| Crystal | Space group | System | Method | Remark | Result |
|---|---|---|---|---|---|
| amorphous Ga-Zn oxide (Ga:Zn = 5:1) | - | Ga atom (bonded to 4 O; 2.44 Å from the defect) at interstitial H (charge +1; as a hydroxyl; nearest metals Ga at 2.4 Å, Ga at 2.4 Å, Ga at 2.5 Å, Ga at 2.9 Å and Zn at 3.1 Å) | r²SCAN | such values missed their lab check; a learned potential made the glass | ⁷¹Ga C_Q -36.1 MHz; quadrupolar asymmetry parameter η_Q 0.89 |
| In3AlAs4 | #215 | Nb_Al defect, alloy with an ordered atomic arrangement | HSE06 | - | E_ZPL (electron capture, initial charge +1) 0.53 eV; Franck–Condon shift for electron capture at charge +1 0.12 eV; average vibrational quantum for electron capture by a centre of charge +1 25 meV; lower bound on the Huang–Rhys factor S for electron capture in charge state +1 4.7; classical electron capture barrier ΔE_b (initial charge +1) 0.37 eV; PL peak position for radiative electron capture by the +1 charge state 0.42 eV |
| Ru at the Ir/TaN coincidence phase boundary, (111) plane of Ir against the Ta-terminated (0001) plane of WC-type TaN | - | 1 solute per 1.02 nm², 16:13 surface unit cell match, twist angle 13.9°, TaN strain 2.7% and 2.7% | r²SCAN | not checked against measurements; an idealized interface, with no sites tried inside the TaN; the host has moments that may be an artifact; the conductor would break within itself first | surface segregation energy, substitutional solute in bulk Ir to the Ir fracture surface, negative if bound -0.10 eV |
| 3C-SiC | #216 | Al_Si–Al_Si complex, ground-state structure at each charge state q | HSE06 | the pair may not be bound; not checked against measurements | (-/2-) defect level above the top of the valence band 0.90 eV; pressure coefficient of ε(-1/-2) − E_V 3 meV/GPa; pressure coefficient of E_C − ε(-1/-2) -5 meV/GPa |
| α-cristobalite SiO2(101) with 4.9 single silanols per nm² | - | band of the bend of OH bonded to Hf and Si (the higher in wavenumber of 2 such; one mode per cell) at the reacting site before the step Hf-O-H* + SiMe3(NMe2) → Hf-O-SiMe3* + HNMe2 (earlier: HfCl4 binds at O-H and loses Cl as HCl, then H2O replaces the grafted group's Cl with OH, releasing HCl (three times)), 1.6 nm² cell | PBEsol | such values missed their lab check in r2SCAN+rVV10 | ν̃_harm 954 1/cm |
| H3O⁺-mediated Sc–N bond hydrolysis in Sc(OH)2(H2O)–NHSc(OH)2(H2O) (ScN cluster model) in aqueous solution | - | with 3 extra water molecules treated explicitly, 1 mol L⁻¹ etchant, via hydrolysis | ωB97M-V/C-PCM//B3LYP-D4 | this method missed its lab check; the change with temperature is unreliable; the metal has fewer neighbors than in many solids, so may react far more easily than its film; the metal may hold too few waters; ωB97M-V's barriers on metals are below measured ones; forms with a further bridge, which can be much lower, were left out | log10 of the pseudo-first-order Eyring rate constant per bond in s⁻¹ at 80 °C and 1 mol/L etchant 4.8; log10 of the pseudo-first-order Eyring rate constant per bond in s⁻¹ at 160 °C and 1 mol/L etchant 6.1 |
| amorphous In-Zn oxide (In:Zn = 2:1) | - | O atom (bonded to 3 In and 1 Zn; 3.21 Å from the defect) at an O vacancy (charge +2; the missing O was bonded to 3 In and 1 Zn; nearest metals In at 2.3 Å, In at 2.5 Å, In at 2.6 Å, In at 2.8 Å and Zn at 2.9 Å) | LAK on r2SCAN geometries | such values missed their lab check; a learned potential made the glass; includes a lasting rearrangement of the glass; the sign means little, as η is near 1 | ¹⁷O quadrupolar coupling constant C_Q -2.82 MHz |
| O-vacancy defect in an a-Sn-Zn-O film composition of Sn:Zn = 2:1 (atomic) | - | average over sites | HISS | a learned potential made the glass; not checked against measurements; only 4 of 12 sites gave a value; in r2SCAN it would probably ionise first at most sites; a larger cell would probably lower r2SCAN's barrier at most sites | minimum single-hop barrier for vacancy migration, q = 0 2.83 eV |
| zincblende GaP | - | Sb_Ga defect, spin state with total moment 0 μB for defect charge +2 and 1 μB for defect charge +1 | r2SCAN + one-dimensional multiphonon theory with HSE06 coupling | from an extrapolated curve; other routes probably dominate; such values missed their lab check badly, and real capture can be far faster | σ_n(T = 300 K) for direct multiphonon capture of an electron at a defect of charge +2 8.1e-23 cm² |
| β-Si3N4(0001) with 6.0 OH and 6.0 NH per nm², after adsorbing 0.7 HF per nm² | - | removal of one surface atom as NH3(g), 1.50 nm² cell | RPBE//r2SCAN+rVV10 | not checked against measurements; an upper bound; the starting surface has a lower form | lowest-energy removal cost among the sites examined, any ligands taken off the surface 3.65 eV |
| bare (110)-oriented tungsten surface | - | O atom (bonded to O) of intact adsorbed O2, coverage 0.88 × 10¹⁴ cm⁻² | r2SCAN+rVV10 | at best metastable, as a reacted form is lower | O–O bond length 1.27 Å; Δz above the uppermost heavy atom of the adsorbate-free surface 3.3 Å |
| an O vacancy near the interface of monoclinic HfO2(001) on amorphous SiO2 | - | 1.5 Å into the monoclinic HfO2 from interface 1, at a site bonded to 3 Hf | r²SCAN | one site in one model; a lower state of another sort isn't counted; the same calculation in HSE06 missed its lab check | spacing of the (q/q−1) and (q+1/q) charge transition levels, U_eff = ε(q/q−1) − ε(q+1/q), at q = +1 0.67 eV |
| SiHI2 adsorbed on the Si-terminated TaSi2(10-12) surface pre-covered by 15.7 F nm⁻² | - | cell cross-section 1.53 nm^2 | rev-vdW-DF2 | the surface itself rearranges; the layer rearranges into a lower form than its reference; the layer has a lower arrangement that the search missed; the search may have missed a lower arrangement of the layer; may include a further rebuilding of the surface | shortest adsorbate-surface Si-Si bond length 2.45 Å; longest I–Si bond in the adsorbed species 2.45 Å; Si–H bond distance in the adsorbate 1.48 Å |
| thermal atomic layer deposition of NiSi on NiSi(010) (Ni/Si-terminated, axes b < a < c), first dose NiCl2, second dose SiH4 | - | doses: 10 Pa for 2 s then 100 Pa for 10 s, with 5 s purges | a mean-field microkinetic model on optB88-vdW//rev-vdW-DF2 (worse than guessing on published processes) | this model missed its lab check; growth may be false or begin too cold, as the functionals may put it too far downhill; growth from the precursor alone may be false; some by-products' volatility is assumed; saturation is unsure, as dense layers rebuild the surface; a dose's limit may be the assumed depth at some temperatures | ALD window start temperature (temperature scan 50 to 400 °C) 50 °C |
| TiAlN2 | I41/amd | Os migration by the vacancy mechanism, an ordered alloy, on N's site, paired with a vacancy of N | r²SCAN | this method missed its lab check; diffusion in real samples may be far faster | E_a for diffusion, equilibrium c_v, vs. N2 6.46 eV |
| hexagonal La2O3 | P-3m1 | Al on La's site next to Zr on La's site, in its lowest form at each charge | r²SCAN | not checked against measurements | ΔV_rel (q = -1, E_F = E_V) -7.9 Å³; charge-state -1 relaxation volume, Fermi level pinned to the conduction band edge -8.2 Å³; biaxial strain coefficient of the formation energy ((001) plane, tensile strain positive) in charge state -1, Fermi energy at the valence-band maximum 185 meV/%; strain derivative of the defect formation energy for uniaxial stress along [100] (tensile strain positive), charge state -1, E_F at the VBM, minimum over defect orientations -27 meV/%; strain coefficient of the formation energy (tension positive) for uniaxial loading along [100] with free lateral relaxation, most positive over orientations, charge -1, Fermi level at E_V 67 meV/% |
| β-Ga2O3 | C2/m | Ce on Ga's site, octahedral Ga site, charge +1, no free-carrier scattering, 1e20 defects/cm³ | r2SCAN + T-matrix and Boltzmann transport | this method missed its lab check on dopants that give free carriers; the defect's scattering is probably a little low | average phonon-defect relaxation rate 1/τ at 1.5 THz, force-constant change only 5.7 ns⁻¹; average phonon-defect relaxation rate 1/τ at 2 THz, force-constant change only 85 ns⁻¹; average phonon-defect relaxation rate 1/τ at 3 THz, force-constant change only 69 ns⁻¹; average phonon-defect relaxation rate 1/τ at 4 THz, force-constant change only 91 ns⁻¹; average phonon-defect relaxation rate 1/τ at 6 THz, force-constant change only 76 ns⁻¹ |
| Ti-doped polar orthorhombic Hf0.5Zr0.5O2 (Pca2₁) with Ti on 12.5% of cation sites | - | (001) layer under equibiaxial strain of +2%, one Hf14Zr14Ti4O64 special quasi-random cell, domain-wall-free switching through Pbcm with oxygen displaced across the cation layers | LDA | the same calculation in r2SCAN+rVV10 missed its lab check; real films switch at far lower fields | intrinsic switching field from the maximum slope of the energy path, forward 13.9 MV/cm; backward intrinsic coercive field (maximum-slope estimate from the switching path) 14.0 MV/cm |
| Al–CH3CH(CH2)CH3 bond cleavage in Al(CH3CH(CH2)CH3)* to give Al* + CH3CH(CH2)CH3* on the Al-terminated (10-11) surface of Ni2Al3 | - | - | rev-vdW-DF2 | - | Al-C separation at the saddle point for the dissociating bond 2.48 Å; abs(ν_imag) at the TS, rigid slab 76 1/cm; q_ads(TS), net Bader charge -0.61 e; ZPE(TS) − ZPE(reactant state) -0.04 eV |
| bilayer of H-WSTe (Te-W-S from the bottom) on H-WSTe (S-W-Te from the bottom) in AbA CbC stacking | - | stacking sequence read from the bottom up, capital letters denote anions | r2SCAN+rVV10 | not checked against measurements | energy measured from that of the AbA BaB registry 43.45 meV per unit cell; spacing of the atomic planes bounding the van der Waals gap 3.904 Å; interlayer shear mode (SM) frequency for rigid layers 5.2 1/cm; interlayer breathing frequency ω_LB in the rigid-layer model 21.9 1/cm |
| the aqueous oxidation of the Si-H bond of Si(OH)-H on an edge of a ten-atom cage cut from silicon and capped with H, as on a (100) face (a cluster model of silicon) by H2O2 with HCl | - | 3 further explicit waters, etchant at 1 mol/L, its parts already together, multistep oxidation | r2SCAN-D4/SMD//B3LYP-D4 | this method missed its lab check | Gibbs energy of activation at 25 °C taken as the largest increase from the reactants or any preceding minimum 77.5 kJ/mol; log10 of the per-bond transition state theory rate in s⁻¹ at 25 °C with 1 M preformed etchant complex -0.8 |
| amorphous 3:2:1 indium-gallium-zinc oxide | - | In atom (bonded to 5 O; 3.59 Å from the defect) at interstitial H (charge -1; as a hydroxyl; nearest metals Ga at 2.3 Å, In at 2.3 Å, In at 2.6 Å, In at 2.9 Å and Ga at 2.9 Å) | r²SCAN | not checked against measurements; a learned potential made the glass; it may ionize in a larger cell; metals trap two of the electrons, and in HSE06 such forms are almost never as stable as charge +1; without the cell's charged background, about 0.2 eV higher per unit of positive charge; with the core hole its sign may differ | initial-state chemical shift of the In 1s binding energy from its mean in the defect-free film -0.04 eV; initial-state In 1s core-level shift (CLS) from the same atom's binding energy in the pristine structure 0.13 eV |
| ZnInGaO4 | #160 | O vacancy, ordered model, O site with 1 Ga and 3 In neighbors, q = 0 | r2SCAN + T-matrix | not checked against measurements; the real, disordered material conducts heat much less well; a lower structure may have been missed; this charge state may not be the stable one | minimum resonant phonon-scattering frequency, sharp or broad, from the phase shifts δ(ω) 2.1 THz |
| amorphous In-Ga oxide (In:Ga = 3:1) | - | In atom (bonded to 6 O at 2.11 to 2.31 Å), defect-free, quenched sample 8 | HSE06 on r2SCAN geometries | such values missed their lab check, which had only other elements; a learned potential made the glass | ¹¹⁵In NQCC (C_Q) 132 MHz |